DFT results

We ran r2SCAN+rVV10 on HfCp(NMe2)3 adsorbed on chlorinated monoclinic HfO2(-111), with 2.3 terminal Cl and 6.9 bridging Cl per nm² (adsorbed as the whole molecule, 0.76 per square nanometre) (remark: not checked against measurements) and found that its adsorption energy (negative if bound) is -0.74 eV. We ran RPBE-D3//r2SCAN+rVV10 on BuOH adsorbed on amorphous SiO2 with 4.1 OH per nm² (adsorbed as the whole molecule, 0.69 per square nanometre) (remark: the same calculation in r2SCAN+rVV10 missed its lab check; one small patch, and a learned potential made the glass; the surface is metastable, as it has a lower form) and found that its adsorption energy (negative if bound) is -1.10 eV. When iPrOH adsorbed on bare Si(100), with buckled dimers (p(2×2)) (adsorbed as the whole molecule, 0.85 per square nanometre) is calculated with rev-vdW-DF2//r2SCAN+rVV10 (remark: the same calculation in r2SCAN+rVV10 missed its lab check), the adsorption energy (negative if bound) is -1.24 eV. When GaN(0001) with three Cl for every four top Ga atoms and adsorbed AlCl3 (adsorbed as the whole molecule, 0.95 per square nanometre) is calculated with r2SCAN+rVV10 (remark: not checked against measurements; the slab has an unscreened polarization field; counts from the monomer, though the vapour can be largely dimers), the adsorption energy (negative if bound) is -0.58 eV. We ran r2SCAN+rVV10 on TaCl5 adsorbed on bare anatase TiO2(101) (coverage 0.86 per nm², intact) (remark: not checked against measurements) and found that its adsorption energy (negative if bound) is -2.13 eV. We ran rev-vdW-DF2 on GeH4 on O-precovered Ir(111) (quarter monolayer, fcc hollows, 2×2 periodicity) (adsorbed as the whole molecule, 0.98 per square nanometre) (remark: not checked against measurements; at best metastable, as a reacted form is lower in r2SCAN+rVV10) and found that its adsorption energy (negative if bound) is -0.24 eV. When tBuNH2 adsorbed on bare Ru(0001) (adsorbed as the whole molecule, 0.99 per square nanometre) is calculated with rev-vdW-DF2 (remark: the same calculation in r2SCAN+rVV10 missed its lab check), the adsorption energy (negative if bound) is -1.44 eV. When atomic F adsorbed on TiN(111), with a full layer of O in the places of the next N (adsorbate surface density 1.08 × 10¹⁸ m⁻²) is calculated with RPA@PBEsol//r2SCAN+rVV10 (remark: not checked against measurements; an idealized termination; a bond of the surface opens), the adsorption energy (negative if bound) is -4.30 eV.